Formula	Case	Theory	Remark	S–H bond length [Å]	Minimum adsorbate–substrate bond length d(S–Ti) [Å]	d_max(S–Ti) to the surface [Å]	Δz above the uppermost heavy atom of the adsorbate-free surface [Å]
bare TiN(100)	S atom (in SH; bonded to H, and to 2 Ti of the surface) of the adsorbed product of the step H2S → SH* + H* (H2S dissociates at a bond to H), coverage 0.86 per nm²	r2SCAN+rVV10	the product may have lower forms	1.35	2.64	2.65	2.2